First-principles data

Sn2PbGe8Si3 (Cm) by GGA-PBE → mixing energy relative to Sn3Ge8Si3 and Pb3Ge8Si3 in the Cm structure 0.452 meV atom⁻¹
SnPb2Ge8Si3 (Cm) by r²SCAN (remark: doubtful: it includes the strain energy of another functional's geometry) → mixing energy relative to Sn3Ge8Si3 and Pb3Ge8Si3 in the Cm structure 11.84 meV atom⁻¹